DFT results

Crystal & Space group & System & Theory & Remark & Result \\
\hline
lead ferrotantalate(100) & I4/m & d$_{slab}$ = 8.4 Å & HSE06 & not the ground state & largest spin moment on one atom 4.171 μB \\
CaInGaF6 & P312 & Mg substituting for In, 25% Mg & DD-r2SCANH & doubtful: the result may have an error that comes from the set-up or the analysis & largest spin moment on one atom 0.180 μB \\
Ba$_{4}$Cu$_{4}$Co$_{2}$O$_{4}$SeS$_{3}$ & Amm2 & - & r2SCAN & - & largest spin moment on one atom 2.449 μB \\
zinc orthosilicate & I-42d & tungsten substituting for silicon (W$_{Si}$), on 1 of 4 sublattice sites & r2SCAN & doubtful & largest spin moment on one atom 0.846 μB \\
FeBi$_{2}$F$_{8}$(110) & C2/m & d$_{slab}$ = 11.5 Å & r2SCAN & - & largest spin moment on one atom 3.537 μB \\
Li$_{2}$BF$_{5}$ & Fddd & germanium substituting for boron (Ge$_{B}$), on 1 of 4 sublattice sites & PBEsol & doubtful: two programs disagree under PBEsol & largest spin moment on one atom 0.132 μB \\
YSeO3F & P21/c & P substituting for O (3-fold site), 1 in 12 & PBEsol & doubtful: the result may have an error that comes from the set-up or the analysis & largest spin moment on one atom 0.396 μB \\
PrTlMo$_{2}$O$_{8}$ & P4/nnc & tungsten substituting for molybdenum (W$_{Mo}$), on 1 of 4 sublattice sites & LDA+U+SOC & doubtful & largest spin moment on one atom 1.854 μB \\
indium orthophosphate & I-4 & neutral vacancy on the phosphorus sublattice (V$_{P}$), supercell of 30 atoms & PBEsol & - & largest spin moment on one atom 0.221 μB \\
BaMnS2O8 & P321 & - & LDA+U & - & largest spin moment on one atom 4.638 μB \\
AmCl3 & P63/m & - & r2SCAN+SOC & - & largest spin moment on one atom 5.862 μB; largest orbital moment on one atom, in size 1.350 μB \\
SrRuNiO6 & P312 & (11-20) surface, 5.0 Å film & PBEsol & - & largest spin moment on one atom 1.825 μB \\